hybrid DFT (HSE06) predicts that a neutral oxygen interstitial defect in cubic ScPd (Pm-3m, No. 221) (Sc-rich case, periodic cell with 32 atoms) (remark: doubtful: it includes the strain energy of another functional's geometry) has a formation energy of -3.42 eV.
r2SCAN+D3(BJ) predicts that TaMo3S6Se2 (P-6m2) has a density of states within about 0.4 eV of the Fermi level of 0.187 states/eV per atom.